Simulation summary

We ran r2SCAN+rVV10 on chalcopyrite copper indium ditelluride and found that its hole mass (in the ab plane) is 0.47 m_e and its hole mass (along c) is 0.50 m_e. Measurements on CuInTe2 (I-42d) find a hole mass of 0.85 m_e (in the basal plane) and a hole mass of 0.66 m_e (along c, from free carrier effects, infrared reflectivity). We ran r²SCAN on F$_{4}$Fr$_{2}$O$_{2}$Os (space group No. 12) and found that its hole mass (along b) is 18 m_e and its hole mass (along a) is 50 m_e. When Ba$_{3}$NpO$_{9}$U$_{2}$ (space group No. 12) is calculated with r2SCAN+U, the hole mass (along b) is 2.5 m_e, the hole mass (at 16° from [10−1]) is 4.6 m_e and the hole mass (at 3° from [101]) is 47 m_e. When NaP$_{3}$Zn$_{4}$ (space group No. 166) is calculated with r²SCAN, the hole mass (in the ab plane) is 0.39 m_e and the hole mass (along c) is 2.4 m_e. We ran r2SCAN+rVV10 on C$_{15}$H$_{9}$BrCrO$_{3}$ (space group No. 2) and found that its hole mass (at 13° from the normal to the bc plane) is 38 m_e. We ran r2SCAN+U on FeCuYRaO<sub>5</sub> (space group P4mm, #99) and found that its hole mass (in the ab plane) is 0.37 m_e. When NaP$_{2}$S$_{6}$Sc (space group No. 43) is calculated with r²SCAN, the hole mass (along c) is 3.2 m_e, the hole mass (along b) is 3.8 m_e and the hole mass (along a) is 5.8 m_e. We ran r2SCAN+rVV10 on C$_{26}$H$_{37}$ClO$_{6}$SSi (space group No. 1) and found that its hole mass (at 8° from a) is 8.5 m_e and its hole mass (at 8° from the normal to the ab plane) is 33 m_e.